Calculated properties

Within r2SCAN meta-GGA, Mg₄SiP₄ (space group P4̄3m, #215) is found to have a cell volume per atom of 21.0 A^3/atom. Within r2SCAN meta-GGA, Ba3Bi2 (space group P-3m1) is found to have a total magnetic moment per atom of 0.00 μB per atom. Within r2SCAN+rVV10, Sc₂BPS₆ (space group P3̄, #147) is found to have an E_exf of 16.2 meV/Å². B2O3 (space group Ccc2) was studied in HSE06 hybrid DFT, where its theoretical Eg (direct) equals 7.61 eV. Within r2SCAN meta-GGA, NbS (space group P-6m2) is found to have a total magnetic moment per atom of 0.00 μB per atom. CsLaSe2 (space group R-3m) was studied in HSE06 hybrid DFT, where its theoretical energy band gap equals 2.94 eV. Within r2SCAN meta-GGA, ilmenite magnesium metastannate is found to have a r2SCAN electronic dielectric constant of 3.54. Within r2SCAN meta-GGA, Ti₂VN₃ (space group I4/mmm, #139) (without spin polarization) is found to have a cell volume per atom of 9.2 A^3/atom. RbLaHf₂O₆ (space group I4̄2m, #121) was studied in HSE06 hybrid DFT, where its theoretical energy band gap equals 5.53 eV. KNaTiO₃ (space group C2/c, #15) was studied in r2SCAN+rVV10, where its shear modulus equals 32 GPa and its Young's modulus equals 84 GPa. Within rev-vdW-DF2, PtSnBr₆ (space group R3, #146) is found to have an energy above the convex hull of competing phases of 30 meV per atom. Within r2SCAN+rVV10, K₅AgAs₂ (space group P6₃/mmc, #194) is found to have a D_calc of 2.77 g/cm3, an energy above the convex hull of competing phases of 7 meV per atom and a cohesive energy of 2.21 eV per atom.